PBE0-D3(BJ) run on gaseous Bi(NMe2) (remark: a ground state's spin is unsure) finished: Bi-N bond length (central atom to ligand) = 2.121 Å, intrinsic atomic orbital (IAO) charge of the central Bi atom = 0.28 e, QTAIM charge on the central Bi = 0.44 e
ωB97X-D3(BJ) run on gaseous Bi(NMe2)2, name: bis(dimethylamido)bismuth finished: centre-to-ligand Bi–N distance = 2.112 Å, nitrogen–bismuth–nitrogen angle = 91 deg